Computed values

[LC-ωPBE-D3(BJ)/SMD//B3LYP-D4] aqueous cleavage of the Si-O bond of Si(OSi(OH)3)2F-OSi(OH)3 (a cluster model of SiO2) by OH⁻, 3 further explicit waters, etchant at 1 mol/L, associative path (remark: this method missed its lab check; in ωB97M-V/SMD it lies below a neighboring minimum, so is no barrier from that side): relative Gibbs energy of TS2 (hydrogen transfer, 25 °C, separated reactants as zero) = 0.7 kJ mol⁻¹
[HSE06] C vacancy decorated with H near the interface of a SiO₂ overlayer on the polar faces of 4H-SiC, 3.8 Å into the 4H-SiC from interface 1, the Si face, (0001), of 4H-SiC against SiO2 (remark: one site in one model; this method missed its lab check): isotropic hyperfine coupling constant A_iso of the 29Si nucleus with the most spin density, charge state 0 = -406.2 MHz
[B2GP-PLYP-D3(BJ)//ωB97X-D3(BJ)] gaseous TaOI, name: iodooxotantalum (remark: not checked against measurements; a ground state's spin is unsure; lacks much of the ion's spin-orbit lowering): EA_ad = 1.88 eV
[PBEsol on HSE06 geometries] wurtzite zinc monoxide (P6₃mc, No. 186), Cu_Zn–S_O complex, charge 0, spin 1/2, about Cs symmetry, nucleus: O with 4 Zn at 1.97 to 1.98 Å, 5.4 Å from the atom with the most spin (remark: the sign means little, as η is near 1): nuclear quadrupole coupling constant of ¹⁷O = -0.38 MHz
[HSE06] Si(110)/SiO₂/HfO₂ stack, Hf atom (bonded to 7 O at 1.99 to 2.38 Å; 1.9 Å from the defect's centre; 5.1 Å into the amorphous HfO2 from the SiO2/HfO2 interface nearest the channel's lower face) at an O vacancy (charge +2; 4.8 Å into the amorphous HfO2 from the SiO2/HfO2 interface nearest the channel's upper face) in a stack (remark: one small model of the interface; includes a wider rearrangement of the stack): net charge on Hf from ground-state IAO population analysis = 1.55 e
[rev-vdW-DF2] splitting of surface-bound Si₂Cl₆ into surface-bound SiCl₂SiCl₃ and Cl on the Co/Si-terminated (100) face of CoSi already carrying 13.7 adsorbed silicon atoms per square nanometer, 1.17 nm² cell (remark: this method missed its lab check on clean surfaces' barriers): transition-state energy relative to the adsorbed reactant = 0.38 eV, transition-state energy referenced to the vapour-phase reactant = -0.23 eV
[r2SCAN on HSE06 geometries] monoclinic hafnium(IV) oxide, N_O–Sr_Hf complex, charge +2, spin 1/2, on the O site with 3 Hf at a mean 2.08 Å, about C1 symmetry, nucleus: O with 1 N at 1.34 Å, 2 Hf at 2.14 to 2.36 Å and 1 Sr at 2.37 Å, 1.34 Å from the atom with the most spin: nuclear quadrupole coupling constant of ¹⁷O = -11.8 MHz, Voronoi spin population of the atom = 0.138 electrons
[one-shot HSE06 on r2SCAN+rVV10 orbitals and geometries] vacuum-separated ZrO₂ (001) slab containing 6 cation planes and constructed from the non-centrosymmetric orthorhombic structure (space group Pca2_1), polar axis c, 1×2 cell, with 2 × (OH⁻ added on the positive face and H⁺ added on the negative face), doped with 1 Y for Zr and 1 interstitial H per 53 Å² cell, dopants in the middle layers (remark: not checked against measurements): solution energy, taking up bixbyite Y₂O₃ and H₂O and giving off monoclinic ZrO₂ = -0.090 eV per Y
[r2SCAN+rVV10] initially bare diamond(100), with symmetric dimers (2×1), after adsorbing 4.0 HF per nm², 1.01 nm² cell (remark: r2SCAN+rVV10's magnetism here may be an artefact): mean Bader charge of added H bonded to 1 C = 0.06 e, average H–C distance for added H with 1 bonded C neighbours = 1.090 Å
[G0W0@ωB97X-D3(BJ)//ωB97X-D3(BJ)] gaseous GeMe(OMe)2, name: dimethoxo(methyl)germanium (remark: not checked against measurements): binding energy of occupied level 19, counted from the highest, with levels of like energy grouped = 30.8 eV
[RPBE] interfacial Sn in the Rh(111)/Ti-TiN(111) coincidence interface (Ti-terminated TiN), one solute atom per 1.00 nm², matched at 16:13 surface cells, rotated by 13.9°, TiN strained by -0.4% and -0.4% (remark: the same calculation in r2SCAN missed its lab check; an idealized interface, with no sites tried inside the TiN; the conductor would break within itself first): Rice-Wang strengthening energy per solute atom (positive = strengthening, negative = embrittling), solute remaining on the Rh surface = -1.08 eV
[HSE06] β-gallium sesquioxide (C2/m, No. 12), C_O–V_O complex, on the O site with 3 Ga neighbours at a mean 1.91 Å and the O site with 4 Ga neighbours at a mean 2.01 Å, net spin 1 μB at charge -1 and 0 μB at charge -2, in a metastable form at charge -2 (remark: one charge is never the lowest (negative U)): (2−/−) thermodynamic transition level above the valence band edge = 3.88 eV, (2−/−) thermodynamic transition level below the conduction band edge = 0.33 eV
[r2SCAN+rVV10] Si0.5Ge0.5(100)-(2×1), with one H on each dimer atom, etch step (*Ge)(*Si)GeF2 + HF(g) → (*Ge)GeF3 + *SiH (HF breaking the Ge-Si back bond; once the site has reacted with 1 HF), at the Ge that starts bonded to F at 1.75, F at 1.77, Si at 2.39 and Ge at 2.43 Å, whose 2.39 Å bond breaks, 1.22 nm² cell (remark: this method missed its lab check on barriers; one random arrangement of the alloy): E(TS) − E(adsorbed reactants) = 1.87 eV, ΔE_TS vs. isolated reactants = 1.43 eV, E_a,rev = 1.72 eV
[BEEF-vdW on rescaled rev-vdW-DF2 geometries] Ni in place of one Ru atom 0.3 Å below the Ru(10-11) surface (remark: the same calculation in rev-vdW-DF2 missed its lab check on pure metals): E_sub (Ni replacing Ru, vs. solid Ru and FM solid Ni) = -0.19 eV, E_segr from a like site at 4.4 Å depth to this site (negative if exothermic) = -0.55 eV
[rev-vdW-DF2] MoOF₄ adsorbed on the Mo(110) surface precovered with 10.7 × 10^14 CO/cm², 1.12 nm² cell (remark: a ligand has nearly left the adsorbed molecule): Bader net charge Q_ads = -0.43 e, adsorption-induced work function change = -0.11 eV, highest-frequency harmonic mode of the adsorbate = 1028 cm⁻¹
[harmonic transition-state theory on r2SCAN+rVV10//rev-vdW-DF2] TiSi₂(131) surface step CH₃CH(CH₃)O(ad) → CH₃C(CH₃)O(ad) + H(ad) (Strukturbericht C54, Si/Ti-terminated, cell edges a < b < c) (remark: the same calculation in rev-vdW-DF2 missed its lab check on barriers): log10(k_1/s⁻¹), forward step, T = 200 °C = 2.7, log10(k_1/s⁻¹), forward step, T = 300 °C = 4.5, log10(k_1/s⁻¹), forward step, T = 400 °C = 5.8, log10 of the reverse rate constant in s⁻¹ at 300 °C, per site at unit coverages = 8.4
[r2SCAN molecular dynamics] clean (110) surface of tungsten, one impact of a neutral 50 eV Ar atom, incident at 55° from the normal, on a line that passes 1.28 Å from W at the top and 1.59 Å from W at the top, slab at 0 K, depths below the host's highest atom, negative above it (remark: one trajectory, not a mean): E_kin of the projectile at 102.4 fs = 44.99 eV
[r2SCAN] Pca2₁ Hf₀.₂₅Zr₀.₇₅O₂ with 3.12% Ba on cation sites, compensated by vacancies on 1.56% of O sites, stress-free, one quasi-random Zr24Hf7BaO63 cell (remark: not checked against measurements): average high-frequency dielectric constant ε_∞ = 4.93
[optB86b-vdW] HfSSe (S/Hf/Se, bottom to top) atop monolayer HfSe₂, AbC CaB stacking, sites lettered from the bottom, anions in capitals, strained to a common lattice (remark: not checked against measurements; sensitive to the choice of valence shells): relative energy with respect to AbC AbC stacking = 79.79 meV per unit cell, vdW gap d_vdW (atomic plane to atomic plane) = 3.565 Å
[RPBE] Mo diffusion along the coincidence interface of Rh(111) with O-terminated α-quartz SiO₂(0001), matched at 13:4 surface cells, rotated by 13.9°, SiO2 strained by -1.5% and -1.5% (remark: the same calculation in r2SCAN missed its lab check; an idealized interface; metastable, as the host can rebuild around the defect; not relaxed in its magnetic state): E_m^[-101] (Mo interstitial/interstitialcy) = 2.04 eV, E_m^[1-21] (Mo interstitial/interstitialcy) = 2.04 eV
[PBEsol on r2SCAN+rVV10 geometries] a free-standing (001) film of 6 cation layers cut from monoclinic (P21/c) ZrO2, 2×1 cell, bare, doped with 2 Gd for Zr and 1 O vacancy per 54 Å² cell, dopants in the outermost cation layer (remark: not checked against measurements): solution energy relative to bixbyite Gd₂O₃ and monoclinic ZrO₂ = -0.132 eV per Gd, change in vacuum-level offset upon doping (face nearer the dopants minus far face) = -1.15 eV
[r2SCAN] Ga:CdS in the wurtzite (P6₃mc) phase at [Ga] = 1.2×10²¹ cm⁻³ (6.25% of the Cd sites), periodic array of neutral dopants, at the undoped r2SCAN+rVV10 lattice, no spin-orbit coupling (remark: not checked against measurements): spectral weight of the unfolded band at the Fermi surface = 70 %, relative Ga weight in the band's Fermi-surface states = 19 %, Fermi-surface band character from the original atom on the dopant site, before substitution = 2.9 %
[RPBE on r2SCAN geometries] Ni₂Al₃ (P-3m1, No. 164), Zn_Al, the lowest of the inequivalent sites, rich limits set by the pure elements or spontaneous vacancies, ignoring other compounds (remark: not checked against measurements): Zn impurity formation energy in the Ni-rich limit, referenced to bulk Zn = -0.22 eV, Zn impurity formation energy in the Al-rich limit, referenced to bulk Zn = 0.77 eV
[PBEsol] lone Sn adatom on an octahedrally coordinated (1T) SnS₂ monolayer, unreacted with the surface (remark: the same calculation in r2SCAN+rVV10 missed its lab check; the program warned about an electronic state): adatom binding energy E_b, free-atom reference (positive = bound) = 2.93 eV